non-crystalline In–Ga–Zn oxide with [In]:[Ga]:[Zn] = 1:2:1, O atom (bonded to 1 In, 1 Ga and 1 Zn; 2.58 Å from the defect) at an O vacancy (charge 0; the missing O was bonded to 1 In and 2 Ga; nearest metals In at 1.6 Å, Ga at 1.7 Å, Ga at 2.9 Å, In at 3.1 Å and Zn at 3.4 Å) | LAK on r2SCAN geometries (remark: such values missed their lab check; a learned potential made the glass; includes a lasting rearrangement of the glass) | ¹⁷O quadrupole coupling C_Q (eQV_zz/h): 5.25 MHz
amorphous In-Ga oxide (In:Ga = 1:2), O atom (bonded to 2 In and 1 Ga; 3.83 Å from the defect) at interstitial H (charge -1; as H on metal; nearest metals Ga at 1.8 Å, In at 1.9 Å, In at 2.7 Å, Ga at 2.9 Å and Ga at 3.4 Å) | HSE06 on r2SCAN geometries (remark: such values missed their lab check; a learned potential made the glass; usually not the lowest form at this charge) | ¹⁷O quadrupole coupling C_Q (eQV_zz/h): 6.15 MHz
amorphous InGaZnO4, O atom (bonded to 1 In, 2 Ga and 1 Zn; 3.66 Å from the defect) at interstitial H (charge -1; as a hydroxyl; nearest metals Ga at 2.2 Å, Zn at 2.3 Å, Ga at 2.7 Å, Ga at 2.7 Å and In at 3.0 Å) | HSE06 on r2SCAN geometries (remark: such values missed their lab check; a learned potential made the glass; metals trap two of the electrons, and in HSE06 such forms are almost never as stable as charge +1) | ¹⁷O quadrupole coupling C_Q (eQV_zz/h): 2.84 MHz
non-crystalline In–Ga–Zn oxide with [In]:[Ga]:[Zn] = 3:1:1, O atom (bonded to 1 In, 1 Ga and 1 Zn; 2.21 Å from the defect) at interstitial H (charge +1; as a hydroxyl; nearest metals Ga at 2.4 Å, Zn at 2.7 Å, Zn at 2.8 Å, Zn at 2.9 Å and Ga at 3.0 Å) | LAK on r2SCAN geometries (remark: such values missed their lab check; a learned potential made the glass) | ¹⁷O quadrupole coupling C_Q (eQV_zz/h): 4.00 MHz